[r2SCAN on HSE06 geometries] diamond (carbon), O_C–V_C complex, charge -1, spin 3/2, about Cs symmetry, nucleus: C with 3 C at 1.48 Å, with the most spin (remark: the ground state is unsure; in a test radical the isotropic part was over 25% off the all-electron value): isotropic ¹³C hyperfine coupling a = 76.0 MHz, axial ¹³C hyperfine coupling b (A∥ = a + 2b) = 26.4 MHz